Calculated properties

We ran PET-OMat-S (machine-learned potential) on Bi$_{2}$UY (P4/mmm) and found that its formation enthalpy is -0.3 eV atom⁻¹.